DFT results

With GGA-PBEsol, we obtain for PrAu3In2 (P6_3/mmc) (wavelength: 633, thickness: 10) a color coordinate b* of -1, a CIE 1976 a,b chroma of 1, a flat-surface absorptance averaged over the solar spectrum of 31 %, a luminous transmittance in daylight (10 nm film) of 17 %, a spectral width of the hyperbolic region of 0.00 eV and a polarization contrast in reflectance at 633 nm of 2 points. In the lab, PbTiO3 (P4mm) shows an electronic permittivity of 7 (300 K). With r²SCANh, we obtain for PTO (PbTiO3) (P6_3mc) an electronic part of the relative permittivity (εel) of 6.02, a frequency of the lowest Γ-point optical mode of -31 1/cm and a wavenumber of the highest vibrational mode at the Brillouin zone center with TO–LO splitting of 836 1/cm. With r²SCAN for the defects, against the other code's G0W0 band edges, we obtain for CdSb-type zinc monoarsenide a p-type limit of EF − EV(G0W0) of -0.37 eV and an n-type doping limit below the G0W0 CBM of -0.12 eV. With r²SCAN+rVV10, we obtain for TlCuHfTe3 (Cmcm) an atomic volume of 28 Å³ per atom. With Boltzmann equation in r²SCAN+U, we obtain for MgCoCrO4 (Imma) (temperature: 300) a mean fractional linewidth ⟨Γ/ω⟩ at T = 300 K from the r2SCAN+U phonon Boltzmann equation of 0.45 % and a wave-like tunneling fraction of the lattice thermal conductivity at 300 K from the Boltzmann transport equation with r2SCAN+U of 0.72 %. With r²SCAN, we obtain for Ta8WRe3Au12 (P4mm) an atomic volume of 17 Å³ per atom. With r²SCANh, we obtain for BeCN2 (I-4m2) (remark: without LO-TO splitting) an ω_max(Γ) of 2171 1/cm. With r²SCAN, we obtain for LiO3 (Imm2) a formation energy from the elements of -0.7 eV/atom. Calculations on the (001) facet of ordered Zr0.75Ti0.25O2 (I-42m) with r²SCAN yield a surface formation energy of 1.3 J/m². With r²SCAN, we obtain for NaTaO3 (R-3c) an ε∞ (r2SCAN) of 4.71. With r²SCAN, we obtain for Hf2ZrB4P (P-6m2) a compression modulus of 217 GPa. Calculations on the (10-11) facet of SrMgMo3O8 (P6_3mc) with r²SCAN+U (remark: may be polar) yield a surface formation energy of 1.1 J/m². Calculations on the (110) facet of ordered CdSe0.75S0.25 (Pmn2_1) with r²SCAN yield a surface formation energy of 0.3 J/m². Calculations on CaMg5Pd (Cmcm) (spin-orbit: if heavy) with r²SCAN yield a ρ(300 K) for 8 nm × 8 nm wire (r2SCAN, SOC-corrected where applicable) of 16.6 μΩ·cm. With strained cells' levels (r²SCAN, without spin-orbit coupling), we obtain for α-As2Te3 (C2/m) (temperature: 300, bands: hse06, carriers: holes, doping: 19) a hole deformation potential Ξh of 2.5 eV. Calculations on tetragonal thallium indium diselenide (I4/mcm) (temperature: 300) with r²SCAN+rVV10 yield a r2SCAN BTE lattice thermal conductivity along c at 300 K of 1.49 W/m-K.